{"compound": "initially clean Mo(110) with 21.5 H atoms added per nm²", "system": "recoil ejection of MoH from the surface, MoH kicked as a unit along the outward surface normal, shared ligands included, bound by 10 Mo-Mo, 3 Mo-H and 1 H-Mo bonds, Mo 1.17 Å below the topmost atom, 0.84 nm² supercell, T = 0 K, one 10.29 eV recoil trajectory", "method": "r²SCAN molecular dynamics", "exit angle relative to the surface normal as the molybdenum breaks free [deg]": 2, "E_kin,∥(Mo) on clearing the surface [eV]": 0.00, "kinetic energy in the slab upon escape of the molybdenum atom [eV]": 0.60, "displacement of the most displaced slab atom as the molybdenum atom clears the surface [angstrom]": 1.53}